DFT results

At the r2SCAN meta-GGA level, MnGeO₃ ilmenite (pressure: 5 GPa) shows an electron band mass of 0.34 m0.
At the DFT (PBEsol) level, monoclinic WO₃ (P2₁/c, monoclinic) (remark: doubtful) shows an electron band mass of 0.44 m0. When WO3 (P21/c) is measured, the electron mass is 0.9 m_e (298 K, approximate value).
According to DFT (PBE), Y₃AlO₆ (R3, rhombohedral) (using the In₃AlO₆ cell parameters) (remark: doubtful) has an electron band mass of 0.62 m0.
According to DFT (PBEsol), AgCuO (Cmcm, orthorhombic) (+3% (100) biaxial strain) (remark: doubtful) has an electron band mass of 4.55 m0.
According to DFT (PBEsol), ordered W₀.₇₅Mo₀.₂₅O₃ (Amm2, orthorhombic) (-3% uniaxial deformation along [100], cell otherwise fixed) (remark: doubtful) has an electron band mass of 0.23 m0.
According to DFT-LDA, IF₃ (Cmc2₁, orthorhombic) (shear strain of +3% between the [001] and [010] directions) has an electron band mass of 3.05 m0.
At the revPBE+D3(BJ) level, ordered GaP₀.₇₅As₀.₂₅ (Cm, monoclinic) shows an electron band mass of 0.10 m0.
According to PBE+U, Ba₂SrTi₃O₉ (Cmmm, orthorhombic) (pressure: 12 GPa) has an electron band mass of 0.61 m0.
According to GLLB-SC, SiC3 (Imm2) (+3% uniaxial strain along [100]) has an electron band mass of 0.44 m0.
According to WC, SnSi3O8 (Fmm2) (at 2 GPa) has an electron band mass of 3.40 m0.
At the DFT-LDA level, Ge₃N₄ (I4̄3d, cubic) shows an electron band mass of 0.22 m0.
At the DFT-LDA level, Ba₃ZrHf₂O₉ (P4/mmm, tetragonal) (-3% [001] uniaxial strain) shows an electron band mass of 0.48 m0.
At the GFN1-xTB (tight binding) level, brookite (TiO₂) (under biaxial strain of +1% in the (001) plane, other dimensions fixed) (remark: doubtful) shows an electron band mass of 2.90 m0. In the lab, unstrained TiO2 (anatase, I41/amd) shows an electron mass of 1 m_e (smallest effective mass, slightly oxygen-deficient).
At the DFT (PBE) level, Ti₂SnO₆ (C222, orthorhombic) (remark: doubtful) shows an electron band mass of 1.50 m0.
According to rSCAN, Ca₂ScNbO₆ (Pmm2, orthorhombic) (remark: doubtful) has an electron band mass of 1.06 m0.
According to DFT (PBEsol), Al3As2Sb (P3m1) (remark: doubtful) has an electron band mass of 0.10 m0.
At the DFT (PBEsol) level, ordered Ga₀.₅Al₀.₅N (P3m1, trigonal) shows an electron band mass of 0.24 m0.
At the PBE+D3 level, LuAl₃O₆ (R3, rhombohedral) (+0.75% (112̄0) biaxial strain) shows an electron band mass of 0.36 m0.
According to r2SCAN meta-GGA, Na₃SrYSe₄ (P4̄3m, cubic) (using the Na₃CaYSe₄ cell parameters) has an electron band mass of 1.38 m0.
According to DFT (PBE), corundum-type Rh₂O₃ (under biaxial strain of +1.5% in the (101̄0) plane, other dimensions fixed) (remark: doubtful) has an electron band mass of 2.51 m0.
According to r2SCAN meta-GGA, RbLuSbI (R3m, rhombohedral) (pressure: 4 GPa) has an electron band mass of 0.55 m0.
According to DFT-LDA, a 2D sheet of MoTe₂ (-0.8% in-plane uniaxial strain perpendicular to the shortest lattice vector) has an electron band mass of 0.57 m0.
According to r2SCAN+D3(BJ), NaSbF4 (R-3m) (remark: doubtful) has an electron band mass of 1.42 m0.
According to DFT (PBEsol), Ag₂TaNbO₆ (R3, rhombohedral) (+2% (0001) biaxial strain) has an electron band mass of 0.71 m0.